DFT results

B2 FeAl
functional: PBEsol+DMFT
largest long-lived d-shell local moment in the paramagnetic state: 0.579 Bohr magnetons
max. instantaneous d moment: 1.730 Bohr magnetons
quasiparticle mass enhancement 1/Z: 1.712

TiWN [P31m]
functional: PBEsol+DMFT
largest long-lived d-shell local moment in the paramagnetic state: 0.065 Bohr magnetons
max. instantaneous d moment: 1.520 Bohr magnetons
quasiparticle mass enhancement 1/Z: 1.114

NiAs-type VS
functional: PBEsol+DMFT
largest long-lived d-shell local moment in the paramagnetic state: 0.477 Bohr magnetons
max. instantaneous d moment: 1.968 Bohr magnetons
quasiparticle mass enhancement 1/Z: 1.525

RuLiZn<sub>2</sub> [Fm-3m]
functional: PBEsol+DMFT
largest long-lived d-shell local moment in the paramagnetic state: 0.116 Bohr magnetons
max. instantaneous d moment: 1.300 Bohr magnetons
quasiparticle mass enhancement 1/Z: 1.178

MnZnGe [P4/nmm]
functional: PBEsol+DMFT
remark: not the ground state
largest long-lived d-shell local moment in the paramagnetic state: 2.630 Bohr magnetons
max. instantaneous d moment: 3.035 Bohr magnetons

TaNbVN<sub>3</sub> [P-6]
functional: PBEsol+DMFT
largest long-lived d-shell local moment in the paramagnetic state: 0.130 Bohr magnetons
max. instantaneous d moment: 1.705 Bohr magnetons
quasiparticle mass enhancement 1/Z: 1.215

V<sub>2</sub>Sn [I4/mmm], under an applied pressure of 3 GPa
functional: PBEsol+DMFT
largest long-lived d-shell local moment in the paramagnetic state: 0.196 Bohr magnetons
max. instantaneous d moment: 1.919 Bohr magnetons
quasiparticle mass enhancement 1/Z: 1.334

CoNiAg [I4mm]
functional: PBEsol+DMFT
largest long-lived d-shell local moment in the paramagnetic state: 1.484 Bohr magnetons
max. instantaneous d moment: 1.808 Bohr magnetons
quasiparticle mass enhancement 1/Z: 5.413

CrTiSi<sub>3</sub>C<sub>5</sub> [P3m1]
functional: PBEsol+DMFT
largest long-lived d-shell local moment in the paramagnetic state: 1.809 Bohr magnetons
max. instantaneous d moment: 2.428 Bohr magnetons

Cr6PdPtN2 [Fm-3m]
functional: PBEsol+DMFT
largest long-lived d-shell local moment in the paramagnetic state: 1.054 Bohr magnetons
max. instantaneous d moment: 2.311 Bohr magnetons
quasiparticle mass enhancement 1/Z: 2.162

CoTeI [Pmmn], at 3 GPa
functional: PBEsol+DMFT
largest long-lived d-shell local moment in the paramagnetic state: 0.195 Bohr magnetons
max. instantaneous d moment: 1.336 Bohr magnetons
quasiparticle mass enhancement 1/Z: 1.473

Ti<sub>4</sub>CuGa [I422]
functional: PBEsol+DMFT
largest long-lived d-shell local moment in the paramagnetic state: 0.235 Bohr magnetons
max. instantaneous d moment: 1.679 Bohr magnetons
quasiparticle mass enhancement 1/Z: 1.228

Ca2PdNiZn [Imm2]
functional: PBEsol+DMFT
largest long-lived d-shell local moment in the paramagnetic state: 0.032 Bohr magnetons
max. instantaneous d moment: 0.862 Bohr magnetons
quasiparticle mass enhancement 1/Z: 1.080

V4Pd [Fmmm]
functional: PBEsol+DMFT
largest long-lived d-shell local moment in the paramagnetic state: 0.516 Bohr magnetons
max. instantaneous d moment: 2.025 Bohr magnetons
quasiparticle mass enhancement 1/Z: 1.415

Ti2HfNbC4 [P4mm], on the lattice of Ti2TaNbC4
functional: PBEsol+DMFT
largest long-lived d-shell local moment in the paramagnetic state: 0.051 Bohr magnetons
max. instantaneous d moment: 1.641 Bohr magnetons
quasiparticle mass enhancement 1/Z: 1.042

YCoAl<sub>5</sub> [P4/mmm]
functional: PBEsol+DMFT
largest long-lived d-shell local moment in the paramagnetic state: 0.042 Bohr magnetons
max. instantaneous d moment: 1.324 Bohr magnetons
quasiparticle mass enhancement 1/Z: 1.086

LaNiO2 [P4/mmm]
functional: PBEsol+DMFT
largest long-lived d-shell local moment in the paramagnetic state: 0.742 Bohr magnetons
max. instantaneous d moment: 1.082 Bohr magnetons

WNi4 [I4/m]
functional: PBEsol+DMFT
largest long-lived d-shell local moment in the paramagnetic state: 0.087 Bohr magnetons
max. instantaneous d moment: 1.043 Bohr magnetons
quasiparticle mass enhancement 1/Z: 1.372

TaNb<sub>3</sub>CN<sub>3</sub> [P4mm]
functional: PBEsol+DMFT
largest long-lived d-shell local moment in the paramagnetic state: 0.096 Bohr magnetons
max. instantaneous d moment: 1.633 Bohr magnetons
quasiparticle mass enhancement 1/Z: 1.071

CoCu<sub>2</sub>Sn<sub>2</sub> [P3m1], under an applied pressure of 16 GPa
functional: PBEsol+DMFT
largest long-lived d-shell local moment in the paramagnetic state: 0.133 Bohr magnetons
max. instantaneous d moment: 1.310 Bohr magnetons
quasiparticle mass enhancement 1/Z: 1.257

CoMo3 [Immm], -0.5% uniaxial strain along [001]
functional: PBEsol+DMFT
largest long-lived d-shell local moment in the paramagnetic state: 0.837 Bohr magnetons
max. instantaneous d moment: 1.760 Bohr magnetons
quasiparticle mass enhancement 1/Z: 1.902

MnZrF<sub>6</sub> [R-3]
functional: PBEsol+DMFT
largest long-lived d-shell local moment in the paramagnetic state: 4.911 Bohr magnetons
max. instantaneous d moment: 4.920 Bohr magnetons

VMo<sub>2</sub>S<sub>4</sub> [C2/m]
functional: PBEsol+DMFT
remark: not the ground state
largest long-lived d-shell local moment in the paramagnetic state: 2.566 Bohr magnetons
max. instantaneous d moment: 2.841 Bohr magnetons

RuRhPt<sub>2</sub>Al<sub>4</sub> [P4mm]
functional: PBEsol+DMFT
largest long-lived d-shell local moment in the paramagnetic state: 0.062 Bohr magnetons
max. instantaneous d moment: 1.352 Bohr magnetons
quasiparticle mass enhancement 1/Z: 1.053

Sc2CrAuC [P4/mmm], at 4 GPa
functional: PBEsol+DMFT
largest long-lived d-shell local moment in the paramagnetic state: 2.085 Bohr magnetons
max. instantaneous d moment: 2.685 Bohr magnetons

NbCrN [P4/nmm]
functional: PBEsol+DMFT
largest long-lived d-shell local moment in the paramagnetic state: 0.127 Bohr magnetons
max. instantaneous d moment: 1.915 Bohr magnetons
quasiparticle mass enhancement 1/Z: 1.222

Pt2NiAl [P4/mmm]
functional: PBEsol+DMFT
largest long-lived d-shell local moment in the paramagnetic state: 0.307 Bohr magnetons
max. instantaneous d moment: 1.035 Bohr magnetons
quasiparticle mass enhancement 1/Z: 1.678

CoPtNi<sub>4</sub> [P2/m]
functional: PBEsol+DMFT
largest long-lived d-shell local moment in the paramagnetic state: 1.368 Bohr magnetons
max. instantaneous d moment: 1.796 Bohr magnetons
quasiparticle mass enhancement 1/Z: 2.603

YCoAl2 [Cmcm]
functional: PBEsol+DMFT
largest long-lived d-shell local moment in the paramagnetic state: 0.143 Bohr magnetons
max. instantaneous d moment: 1.369 Bohr magnetons
quasiparticle mass enhancement 1/Z: 1.160

Ba2Fe2Rh2As3P [C2]
functional: PBEsol+DMFT
largest long-lived d-shell local moment in the paramagnetic state: 0.394 Bohr magnetons
max. instantaneous d moment: 1.845 Bohr magnetons
quasiparticle mass enhancement 1/Z: 1.311

C15 TiCr<sub>2</sub>
functional: PBEsol+DMFT
largest long-lived d-shell local moment in the paramagnetic state: 0.128 Bohr magnetons
max. instantaneous d moment: 1.990 Bohr magnetons
quasiparticle mass enhancement 1/Z: 1.224

Mn<sub>3</sub>Mo [Immm], -1.6% biaxial strain parallel to (001)
functional: PBEsol+DMFT
largest long-lived d-shell local moment in the paramagnetic state: 1.409 Bohr magnetons
max. instantaneous d moment: 2.383 Bohr magnetons
quasiparticle mass enhancement 1/Z: 2.605